PBEsol predicts that Cd4Te2SeS (P-42m) has a D_calc of 5.665 g/cm3, a ⟨dNN⟩ of 2.626 angstrom, a unit cell dimension a of 6.217 angstrom, a lattice constant c of 6.188 angstrom, a mean interatomic distance between selenium and its 4 nearest neighbouring atoms of 2.655 angstrom and a mean interatomic distance between tellurium and its 4 nearest neighbouring atoms of 2.773 angstrom.